Calculated properties

When the reaction Hf(C2H5)* + Cl* + C2H6(g) → Hf(C2H5)2* + HCl(g) at a top Hf atom (originally bonded to 4 O and 3 Cl) on chlorinated monoclinic HfO2(-111), with 9.2 Cl per nm² (1.31 nm² cell) is calculated with r2SCAN+rVV10 (remark: not checked against measurements; includes the strain of a crowded layer; may include a rearrangement of the surface), the reaction energy of the ligand's uptake is 2.15 eV.